Calculated properties

Cl loss from adsorbed MoNCl2 to give MoNCl* and Cl* on β-Mo2N(001) with Mo/N termination was studied in rev-vdW-DF2, where its r(Mo···Cl) of the scissile bond in the transition structure equals 3.17 Å, its abs(ν_imag) at the TS, rigid slab equals 68 1/cm, its q_Bader(ads) at the TS equals -1.25 e and its zero-point energy correction to the forward activation energy equals -0.02 eV.